Task: estimate the rev-vdW-DF2 on r²SCAN+rVV10 geometries result for a single HCl molecule on freestanding single-layer 1H-MoS₂ with a V_MoS6 vacancy complex (one Mo and all six neighbouring S removed) (remark: r2SCAN+rVV10 missed its lab check on the few such cases measured; the empty opening is metastable; one such state, which may not be the lowest).
Answer: energy change on dissociative chemisorption from the free gas -3.58 eV